First-principles data

Calculations on HgInLaS₃ in Cmcm, orthorhombic (+0.5% uniaxial strain along [100]) with DFT-PBEsol yield an orientationally averaged effective hole mass (harmonic average) of 0.515 m₀, an energy relative to the unstrained structure of 0.054 meV per atom and a σ_uniaxial (tensile > 0) of 0.143 GPa.